Computed values

Crystal	Symmetry	Case	Theory	Strain energy [meV atom⁻¹]	Average in-plane stress (tensile positive) [GPa]
HfRh5	Cmmm, No. 65	-0.5% biaxial strain in the (001) plane	PET-OMAD-S (machine-learned potential)	0.827	-1.851